Simulation summary

Calculations on the Ge(OH)2F-SiH3 + CH3C(O)OOH reaction in water (Ge-Si bond oxidation, cluster model of SiGe) (3 further explicit waters, etchant at 1 mol/L, multistep oxidation) with LC-ωPBE-D3(BJ)/SMD//B3LYP-D4 (remark: this method missed its lab check) yield a Gibbs free energy of the reactant complex relative to the separated reactants at 25 °C of 20.3 kJ/mol, a G_rel of the intermediate (adduct, 25 °C, separated reactants as reference) of 43.0 kJ/mol, a relative Gibbs energy of TS2 at 25 °C (forming Si–O, breaking Ge–Si and O–O, transferring H, separated reactants = 0) of 78.1 kJ/mol and a ΔG of the product complex vs. separated reactants (25 °C) of -420.7 kJ/mol.
With HSE06, we obtain for an O–H defect pair (O(i)–H(i)) in 4H-SiC (in its lowest form at each charge) (remark: not checked against measurements) a ΔE^f (q = +1, EF = Ev, hydrostatic, ΔV/V0 = -1.5%) of 248 meV, a ΔE^f (q = +1, EF = Ev, hydrostatic, ΔV/V0 = +1.5%) of -239 meV, an E_form(ε_biax = -2%) − E_form(ε_biax = 0), (001) plane, q = +1, EF = EV of 757 meV, an E_form(ε_biax = +2%) − E_form(ε_biax = 0), (001) plane, q = +1, EF = EV of -534 meV, a formation enthalpy change of the defect in charge state +1 with uniaxial loading along [100] to -1% strain, preferred orientation, Fermi energy at the valence-band edge of 110 meV and a formation enthalpy change of the defect in charge state +1 with uniaxial loading along [100] to +1% strain, preferred orientation, Fermi energy at the valence-band edge of -134 meV.
With PBEsol, we obtain for an NbOI2-type monolayer of NbOCl2 (at -2% strain along the halogen-bridged axis with the other axis held, relaxed from a polar start) (remark: not checked against measurements) a 2D stress along the metal-oxygen chain axis (positive if tensile) of -0.10 N/m and a 2D stress along the halogen-bridged axis (positive if tensile) of -1.38 N/m.
With r²SCAN+rVV10, we obtain for the S adatom on free-standing monolayer GeS (puckered) a lowest-energy charge state for a mid-gap Fermi level of 0.00 e.
Calculations on an O atom (of a hydroxyl; neighbours Zn at 1.95 Å (which has 4 O), In at 2.11 Å (6 O), In at 2.41 Å (6 O); H at 0.979 Å; 0.98 Å from the defect) at interstitial H (charge +1; as a hydroxyl; nearest metals Zn at 2.3 Å, Zn at 2.5 Å, In at 2.5 Å, In at 2.6 Å and In at 2.8 Å) in am-InGaZnO4 with r²SCAN with half a core hole (remark: such values missed their lab check; a learned potential made the glass) yield a defect-induced shift of the same atom's O K-edge onset of 2.07 eV and a change in oxygen K-edge X-ray absorption centroid energy from that of the same atom without the defect of 1.47 eV.
Calculations on the gas-phase dissociative ionization e⁻ + AlMe(NiPr2) → AlMe⁺ + NiPr2 + 2 e⁻ with B2GP-PLYP-D3(BJ)//ωB97X-D3(BJ) (remark: not checked against measurements) yield a reaction threshold energy from thermochemistry at 0 K of 10.04 eV.
Calculations on N(O) substitutional point defect at the 180° domain wall with (010) wall plane in FE orthorhombic Pca2_1 Hf0.5Zr0.5O2 (with the tetragonal pattern reversed and the polar layers in register, which is locally Pbca, cations ordered in planes that alternate along c, charge -1, defect at (0.25, 0.25, 0.25) of the non-polar parent's cell, 4-fold O site, one defect per 53 Å² of wall, wall moving with oxygen crossing the cation plane) with r²SCAN on r²SCAN+rVV10 geometries (remark: not checked against measurements) yield an Eb of the pristine domain wall (same wall area) of 0.774 eV.
With PBEsol, we obtain for perovskite-type LaAlO3 ((001) film at -3% biaxial strain, space group I4/mcm, pseudocubic axes a ≤ b) (remark: the same calculation in r2SCAN+rVV10 missed its lab check; r2SCAN+rVV10 missed a lab check of how strain shifts anatase's soft mode) an ω_soft (E ∥ a) of 199 cm⁻¹, an ω_soft (E ∥ b) of 199 cm⁻¹, a soft-mode frequency ωs in the c direction of 193 cm⁻¹, a fractional soft-mode contribution to ε_ion along a of 0.74, a soft-mode fraction of the ionic dielectric constant along b of 0.74 and a soft-mode fraction of the ionic dielectric tensor component ε_ion,cc of 0.76.
With r²SCAN, we obtain for HfO2:La (Pca2₁, 6.25% cation-site substitution, 1.56% of O sites vacant for charge balance) ((001) film at -3% biaxial strain, one quasi-random Hf30La2O63 cell, single domain, axis 1 the long one and 3 along the polarization as counted from fluorite) (remark: not checked against measurements) a piezoelectric constant e31 of -0.85 C/m2, a piezoelectric constant e32 of -1.55 C/m2, a piezoelectric constant e15 of 0.00 C/m2 and a piezoelectric constant e24 of 0.73 C/m2.
Calculations on a Zn atom (neighbours O at 1.92, 2.00 and 2.06 Å; H at 1.63 Å; nearest metal Zn at 2.58 Å; 1.63 Å from the defect) at an O vacancy holding one H (charge +1; as H on metal; the missing O was bonded to 4 Zn; nearest metals Zn at 1.9 Å, Zn at 2.0 Å, Zn at 2.0 Å, Zn at 2.8 Å and Zn at 3.1 Å) in amorphous InZnO_x (In/Zn = 1/5) with r²SCAN ΔSCF (remark: not checked against measurements; a learned potential made the glass; without the cell's charged background, about 0.2 eV higher per unit of positive charge) yield a ΔBE(Zn 2p) relative to the Zn mean in the defect-free film of 0.51 eV.
Calculations on the reaction PhEt* → cyclo[C(CHCH3)CHCHCHCHCH]* + H* on Mo(110) (PhEt: ethylbenzene) with harmonic transition-state theory on rev-vdW-DF2 (remark: this method missed its lab check on barriers) yield a base-10 logarithm of the forward reaction rate constant in s⁻¹ at 200 °C of 11.7, a base-10 logarithm of the forward reaction rate constant in s⁻¹ at 300 °C of 11.8, a base-10 logarithm of the forward reaction rate constant in s⁻¹ at 400 °C of 12.0, a log10 of the backward rate constant in site⁻¹ s⁻¹ at 300 °C and unit coverages of 5.4 and a log10 of the reactive sticking coefficient at 300 °C of 0.0.
With HSE06//r²SCAN+rVV10, we obtain for a rearranged form of fluorinated β-Ga2O3(010), with terminal F and bridging F, after replacing 4.4 O per nm² by 2 F each (1.37 nm² cell) (remark: a rebuilt layer, which a real surface needn't reach) a highest occupied energy level in the top half of the slab with respect to vacuum of -10.47 eV and an E_CBM − E_vac for the slab's top half of -5.18 eV.
Calculations on LiNbO3 in R3c, rhombohedral (LiNbO3-type structure, in uniaxial strain normal to (11-20), lateral lattice held) with RPBE yield a true tensile stress at 1.2% strain of 1.81 GPa, a true tensile stress at 3% strain of 4.04 GPa, a true tensile stress at 4.5% strain of 5.17 GPa, a true tensile stress at 5.2% strain of 5.38 GPa, a true tensile stress at 6% strain of 5.30 GPa and a true tensile stress at 9% strain of 4.95 GPa.
With HSE06-D3(BJ)//r²SCAN+rVV10, we obtain for the etch step (*Si)GeH2(OH) + HCl(g) → *SiH + GeH2Cl(OH)(g) (HCl breaking the last Ge-Si back bond) on Si(111), with one H on each top Si atom (1.15 nm² cell) (remark: not checked against measurements) an energy of adsorption before reaction (negative = favourable) of -0.44 eV, an energy of the separated products relative to the separated reactants of -0.19 eV, a relative energy of the adsorbed product state (separated reactants = 0) of -0.49 eV and a desorption energy of the gas-phase product of 0.31 eV.
With ωB97X-D3(BJ), we obtain for the transition state of the gas-phase ligand exchange Ru(Me-amd)2(CO)2 + BH3 → RuH(Me-amd)(CO)2 + BH2N(C(CH3)(NCH3))(CH3) (singlet path, step 1 of 2; Me-amd: N,N'-dimethylacetamidinate) an absolute value of the imaginary frequency of 220 cm⁻¹ and an overall charge on the first reactant's atoms by Hirshfeld (stockholder) partitioning of 0.41 e.
With r²SCAN+rVV10, we obtain for NEt3 adsorbed on amorphous HfO2 with 6.7 OH per nm² (coverage 0.84 per nm², intact) (remark: not checked against measurements; one small patch, and a learned potential made the glass) an adsorption energy (negative if bound) of -1.11 eV.